First-principles data

Within PBEsol on HSE06 geometries, silicon at the boron position complexed with boron on the nitrogen site in hexagonal boron nitride (at the measured lattice, charge 0, spin 1/2, about Cs symmetry, nucleus: N with 3 B at 1.44 to 1.45 Å, 2.92 Å from the atom with the most spin, mean of 2 alike) is found to have an isotropic ¹⁴N hyperfine coupling a of 5.74 MHz, an axial ¹⁴N hyperfine coupling b (A∥ = a + 2b) of 1.76 MHz, a quadrupole coupling eQVzz/h of ¹⁴N of 0.18 MHz and a net spin on the atom (in its Voronoi cell) of 0.035 electrons.
Within PBEsol on HSE06 geometries, zinc at the aluminum position complexed with oxygen at the nitrogen position in AlN (aluminum nitride) (charge +1, spin 1/2, about Cs symmetry, nucleus: N with 4 Al at 1.89 Å, 2.95 Å from the atom with the most spin, mean of 2 alike) is found to have an isotropic ¹⁴N hyperfine coupling a of 1.16 MHz, an axial ¹⁴N hyperfine coupling b (A∥ = a + 2b) of 2.29 MHz, a quadrupole coupling eQVzz/h of ¹⁴N of 0.31 MHz and a net spin on the atom (in its Voronoi cell) of 0.044 electrons.
A gold interstitial defect in GaN (gallium(III) nitride) (charge +2, spin 1/2, about Cs symmetry, nucleus: N with 2 Ga at 1.89 Å and 1 Au at 1.90 Å, with the most spin) was studied in DD-PBE0 on HSE06 geometries, where its isotropic ¹⁴N hyperfine coupling a equals 25.7 MHz, its axial ¹⁴N hyperfine coupling b (A∥ = a + 2b) equals 34.8 MHz, its quadrupole coupling eQVzz/h of ¹⁴N equals 3.53 MHz and its net spin on the atom (in its Voronoi cell) equals 0.712 electrons.
Silicon on the nitrogen site complexed with silicon on the nitrogen site in β-silicon nitride (charge +1, spin 1/2, on the N site with 3 Si at a mean 1.73 Å and the N site with 3 Si at a mean 1.73 Å, about C3 symmetry, nucleus: N with 3 Si at 1.71 to 1.72 Å, 3.14 Å from the atom with the most spin, mean of 3 alike) was studied in HSE06 hybrid DFT (remark: this charge is never the stable one), where its isotropic ¹⁴N hyperfine coupling a equals -0.88 MHz, its axial ¹⁴N hyperfine coupling b (A∥ = a + 2b) equals 0.22 MHz, its quadrupole coupling eQVzz/h of ¹⁴N equals -1.87 MHz, its field-gradient asymmetry η equals 0.28 and its net spin on the atom (in its Voronoi cell) equals 0.000 electrons.